Calculated properties

formula  system  functional  remark  ¹⁷O NMR quadrupolar coupling parameter C_Q [MHz]
non-crystalline InGaZnO4  O atom (bonded to 3 In and 1 Zn; to 2 In and 1 Zn without the defect; 3.21 Å from the defect) at interstitial H (charge -1; as a hydroxyl; nearest metals Zn at 2.3 Å, Zn at 2.5 Å, Zn at 2.6 Å, In at 2.7 Å and Ga at 3.3 Å)  HSE06 on r²SCAN geometries  such values missed their lab check; a learned potential made the glass; it may ionize in a larger cell; metals trap two of the electrons, and in HSE06 such forms are almost never as stable as charge +1  2.88